Co1 In1 La2 O6 (P2₁/c); r2SCAN+U; vib. free energy (50 K) 59 meV atom⁻¹; vib. free energy (100 K) 57 meV atom⁻¹; vib. free energy (200 K) 47 meV atom⁻¹; vib. free energy (298 K) 28 meV atom⁻¹; vib. free energy (600 K) -65 meV atom⁻¹; vib. free energy (1000 K) -246 meV atom⁻¹
Y3O4Cl (Cmcm); r²SCAN; vib. free energy (50 K) 55 meV atom⁻¹; vib. free energy (100 K) 53 meV atom⁻¹; vib. free energy (200 K) 41 meV atom⁻¹; vib. free energy (298 K) 21 meV atom⁻¹; vib. free energy (600 K) -79 meV atom⁻¹; vib. free energy (1000 K) -269 meV atom⁻¹
Cl6 Cu1 Sr2 (P2₁/c); r2SCAN+rVV10; vib. free energy (50 K) 27 meV atom⁻¹; vib. free energy (100 K) 23 meV atom⁻¹; vib. free energy (200 K) 1 meV atom⁻¹; vib. free energy (298 K) -32 meV atom⁻¹; vib. free energy (600 K) -175 meV atom⁻¹; vib. free energy (1000 K) -425 meV atom⁻¹
N2 Nb1 Y1 (P6₃/mmc); r²SCAN; vib. free energy (50 K) 69 meV atom⁻¹; vib. free energy (100 K) 68 meV atom⁻¹; vib. free energy (200 K) 62 meV atom⁻¹; vib. free energy (298 K) 48 meV atom⁻¹; vib. free energy (600 K) -30 meV atom⁻¹; vib. free energy (1000 K) -189 meV atom⁻¹
Na1 Nd1 Se2 (R3̄m); r2SCAN+rVV10; vib. free energy (50 K) 23 meV atom⁻¹; vib. free energy (100 K) 18 meV atom⁻¹; vib. free energy (200 K) -6 meV atom⁻¹; vib. free energy (298 K) -41 meV atom⁻¹; vib. free energy (600 K) -193 meV atom⁻¹; vib. free energy (1000 K) -455 meV atom⁻¹
Cd1 Cs2 Te2 (Ibam); r2SCAN+rVV10; vib. free energy (50 K) 11 meV atom⁻¹; vib. free energy (100 K) -1 meV atom⁻¹; vib. free energy (200 K) -40 meV atom⁻¹; vib. free energy (298 K) -91 meV atom⁻¹; vib. free energy (600 K) -292 meV atom⁻¹; vib. free energy (1000 K) -619 meV atom⁻¹
Sr2(SO3)(SO4) (Cm); r²SCAN; vib. free energy (50 K) 81 meV atom⁻¹; vib. free energy (100 K) 78 meV atom⁻¹; vib. free energy (200 K) 67 meV atom⁻¹; vib. free energy (298 K) 48 meV atom⁻¹; vib. free energy (600 K) -43 meV atom⁻¹; vib. free energy (1000 K) -215 meV atom⁻¹
BaVS₃ (barium vanadium sulfide) (Cc); r²SCAN; vib. free energy (50 K) 37 meV atom⁻¹; vib. free energy (100 K) 32 meV atom⁻¹; vib. free energy (200 K) 14 meV atom⁻¹; vib. free energy (298 K) -15 meV atom⁻¹; vib. free energy (600 K) -146 meV atom⁻¹; vib. free energy (1000 K) -377 meV atom⁻¹
double perovskite La₂CoIrO₆; r2SCAN+U; vib. free energy (50 K) 54 meV atom⁻¹; vib. free energy (100 K) 52 meV atom⁻¹; vib. free energy (200 K) 41 meV atom⁻¹; vib. free energy (298 K) 21 meV atom⁻¹; vib. free energy (600 K) -79 meV atom⁻¹; vib. free energy (1000 K) -268 meV atom⁻¹
FeTi2O5 (C2/c); r2SCAN+U; vib. free energy (50 K) 69 meV atom⁻¹; vib. free energy (100 K) 68 meV atom⁻¹; vib. free energy (200 K) 60 meV atom⁻¹; vib. free energy (298 K) 46 meV atom⁻¹; vib. free energy (600 K) -34 meV atom⁻¹; vib. free energy (1000 K) -195 meV atom⁻¹
Ba1 Mg2 O7 Si2 (C2/c); r²SCAN; vib. free energy (50 K) 83 meV atom⁻¹; vib. free energy (100 K) 81 meV atom⁻¹; vib. free energy (200 K) 73 meV atom⁻¹; vib. free energy (298 K) 58 meV atom⁻¹; vib. free energy (600 K) -20 meV atom⁻¹; vib. free energy (1000 K) -177 meV atom⁻¹
Li8 O6 Ta1 (P1̄); r²SCAN; vib. free energy (50 K) 76 meV atom⁻¹; vib. free energy (100 K) 75 meV atom⁻¹; vib. free energy (200 K) 70 meV atom⁻¹; vib. free energy (298 K) 58 meV atom⁻¹; vib. free energy (600 K) -13 meV atom⁻¹; vib. free energy (1000 K) -162 meV atom⁻¹
Cu1 Nd3 S7 Si1 (P6₃); r²SCAN; vib. free energy (50 K) 40 meV atom⁻¹; vib. free energy (100 K) 37 meV atom⁻¹; vib. free energy (200 K) 21 meV atom⁻¹; vib. free energy (298 K) -5 meV atom⁻¹; vib. free energy (600 K) -125 meV atom⁻¹; vib. free energy (1000 K) -342 meV atom⁻¹
nitratine (sodium nitrate) (R3̄c); r²SCAN; vib. free energy (50 K) 94 meV atom⁻¹; vib. free energy (100 K) 92 meV atom⁻¹; vib. free energy (200 K) 80 meV atom⁻¹; vib. free energy (298 K) 61 meV atom⁻¹; vib. free energy (600 K) -29 meV atom⁻¹; vib. free energy (1000 K) -198 meV atom⁻¹
FeOF (iron oxyfluoride) (Pmn2₁); r2SCAN+U; vib. free energy (50 K) 62 meV atom⁻¹; vib. free energy (100 K) 61 meV atom⁻¹; vib. free energy (200 K) 52 meV atom⁻¹; vib. free energy (298 K) 36 meV atom⁻¹; vib. free energy (600 K) -52 meV atom⁻¹; vib. free energy (1000 K) -224 meV atom⁻¹
TaB (tantalum monoboride) (Cmcm); r²SCAN; vib. free energy (50 K) 70 meV atom⁻¹; vib. free energy (100 K) 69 meV atom⁻¹; vib. free energy (200 K) 60 meV atom⁻¹; vib. free energy (298 K) 45 meV atom⁻¹; vib. free energy (600 K) -38 meV atom⁻¹; vib. free energy (1000 K) -202 meV atom⁻¹
Rb2Co(H2P2O7)2·2H2O (P-1); r2SCAN+U; vib. free energy (50 K) 143 meV atom⁻¹; vib. free energy (100 K) 141 meV atom⁻¹; vib. free energy (200 K) 132 meV atom⁻¹; vib. free energy (298 K) 118 meV atom⁻¹; vib. free energy (600 K) 47 meV atom⁻¹; vib. free energy (1000 K) -91 meV atom⁻¹
C3 K1 Mn1 N3 (P2₁/c); r²SCAN; vib. free energy (50 K) 93 meV atom⁻¹; vib. free energy (100 K) 91 meV atom⁻¹; vib. free energy (200 K) 78 meV atom⁻¹; vib. free energy (298 K) 59 meV atom⁻¹; vib. free energy (600 K) -36 meV atom⁻¹; vib. free energy (1000 K) -213 meV atom⁻¹
F2 O3 Sr2 Ti1 (P4/nmm); r²SCAN; vib. free energy (50 K) 55 meV atom⁻¹; vib. free energy (100 K) 52 meV atom⁻¹; vib. free energy (200 K) 41 meV atom⁻¹; vib. free energy (298 K) 20 meV atom⁻¹; vib. free energy (600 K) -81 meV atom⁻¹; vib. free energy (1000 K) -271 meV atom⁻¹
BaAl2(P2O7)2 (P-1); r²SCAN; vib. free energy (50 K) 99 meV atom⁻¹; vib. free energy (100 K) 98 meV atom⁻¹; vib. free energy (200 K) 92 meV atom⁻¹; vib. free energy (298 K) 80 meV atom⁻¹; vib. free energy (600 K) 15 meV atom⁻¹; vib. free energy (1000 K) -123 meV atom⁻¹
Mn1 Te4 Zn3 (P4̄3m); r2SCAN+rVV10; vib. free energy (50 K) 22 meV atom⁻¹; vib. free energy (100 K) 16 meV atom⁻¹; vib. free energy (200 K) -10 meV atom⁻¹; vib. free energy (298 K) -47 meV atom⁻¹; vib. free energy (600 K) -205 meV atom⁻¹; vib. free energy (1000 K) -475 meV atom⁻¹
Mg3Si4O10(OH)2 (P-1); r2SCAN+rVV10; vib. free energy (50 K) 115 meV atom⁻¹; vib. free energy (100 K) 115 meV atom⁻¹; vib. free energy (200 K) 110 meV atom⁻¹; vib. free energy (298 K) 100 meV atom⁻¹; vib. free energy (600 K) 41 meV atom⁻¹; vib. free energy (1000 K) -88 meV atom⁻¹
Cr4 Se8 Si1 (F4̄3m); r²SCAN; vib. free energy (50 K) 34 meV atom⁻¹; vib. free energy (100 K) 31 meV atom⁻¹; vib. free energy (200 K) 14 meV atom⁻¹; vib. free energy (298 K) -14 meV atom⁻¹; vib. free energy (600 K) -141 meV atom⁻¹; vib. free energy (1000 K) -369 meV atom⁻¹
ErNbO4 (C2/c); r²SCAN; vib. free energy (50 K) 68 meV atom⁻¹; vib. free energy (100 K) 66 meV atom⁻¹; vib. free energy (200 K) 57 meV atom⁻¹; vib. free energy (298 K) 40 meV atom⁻¹; vib. free energy (600 K) -46 meV atom⁻¹; vib. free energy (1000 K) -216 meV atom⁻¹
Ba2Se3S (P1); r2SCAN+rVV10; vib. free energy (50 K) 21 meV atom⁻¹; vib. free energy (100 K) 14 meV atom⁻¹; vib. free energy (200 K) -14 meV atom⁻¹; vib. free energy (298 K) -53 meV atom⁻¹; vib. free energy (600 K) -217 meV atom⁻¹; vib. free energy (1000 K) -495 meV atom⁻¹
Na2CrO4 (Cmcm); r²SCAN; vib. free energy (50 K) 66 meV atom⁻¹; vib. free energy (100 K) 64 meV atom⁻¹; vib. free energy (200 K) 51 meV atom⁻¹; vib. free energy (298 K) 29 meV atom⁻¹; vib. free energy (600 K) -71 meV atom⁻¹; vib. free energy (1000 K) -259 meV atom⁻¹
L21 Co₂MnSn; r²SCAN; vib. free energy (50 K) 36 meV atom⁻¹; vib. free energy (100 K) 34 meV atom⁻¹; vib. free energy (200 K) 20 meV atom⁻¹; vib. free energy (298 K) -5 meV atom⁻¹; vib. free energy (600 K) -123 meV atom⁻¹; vib. free energy (1000 K) -339 meV atom⁻¹
pyrochlore dysprosium titanate; r²SCAN; vib. free energy (50 K) 63 meV atom⁻¹; vib. free energy (100 K) 60 meV atom⁻¹; vib. free energy (200 K) 49 meV atom⁻¹; vib. free energy (298 K) 30 meV atom⁻¹; vib. free energy (600 K) -65 meV atom⁻¹; vib. free energy (1000 K) -246 meV atom⁻¹
LaCo3O6 (C2/m); r2SCAN+U; vib. free energy (50 K) 78 meV atom⁻¹; vib. free energy (100 K) 77 meV atom⁻¹; vib. free energy (200 K) 71 meV atom⁻¹; vib. free energy (298 K) 59 meV atom⁻¹; vib. free energy (600 K) -12 meV atom⁻¹; vib. free energy (1000 K) -160 meV atom⁻¹
Cs2IrF6 (P-3m1); r²SCAN; vib. free energy (50 K) 39 meV atom⁻¹; vib. free energy (100 K) 34 meV atom⁻¹; vib. free energy (200 K) 13 meV atom⁻¹; vib. free energy (298 K) -18 meV atom⁻¹; vib. free energy (600 K) -153 meV atom⁻¹; vib. free energy (1000 K) -390 meV atom⁻¹
B2 AuZn (Pm-3m); r²SCAN; vib. free energy (50 K) 16 meV atom⁻¹; vib. free energy (100 K) 7 meV atom⁻¹; vib. free energy (200 K) -26 meV atom⁻¹; vib. free energy (298 K) -71 meV atom⁻¹; vib. free energy (600 K) -252 meV atom⁻¹; vib. free energy (1000 K) -553 meV atom⁻¹
Ba7Cr(BO3)6 (P-1); r2SCAN+U; vib. free energy (50 K) 82 meV atom⁻¹; vib. free energy (100 K) 80 meV atom⁻¹; vib. free energy (200 K) 68 meV atom⁻¹; vib. free energy (298 K) 49 meV atom⁻¹; vib. free energy (600 K) -41 meV atom⁻¹; vib. free energy (1000 K) -213 meV atom⁻¹